formula & space group & method & result \\
\hline
PtPd$_{5}$Sc$_{4}$ & C2/m, No. 12 & DFT (r2SCAN) & interband imaginary permittivity ε″ at 0.5 eV 89; interband imaginary permittivity ε″ at 0.75 eV 42; interband imaginary permittivity ε″ at 1 eV 29; interband imaginary permittivity ε″ at 1.25 eV 22; interband imaginary permittivity ε″ at 1.5 eV 16; interband imaginary permittivity ε″ at 2 eV 14 \\
Mg4GaSn3 & Pmm2 & DFT (r2SCAN) & interband imaginary permittivity ε″ at 3 eV 20; interband imaginary permittivity ε″ at 5 eV 3.7 \\
Ti2CuN & Cmcm & DFT (r2SCAN) & interband imaginary permittivity ε″ at 3 eV 13; interband imaginary permittivity ε″ at 5 eV 8.5 \\
Sr2MgPtO6 & Fm-3m & DFT (r2SCAN) & interband imaginary permittivity ε″ at 3 eV 0.18; interband imaginary permittivity ε″ at 5 eV 3.3 \\